Formula & Symmetry & System & Theory & V/N [Å3/atom] \\
\hline
Zr2TiWSi4 & Pm & ε_biax = +1.5% in the (001) plane & PET-OMat-S (machine-learned potential) & 16.3 \\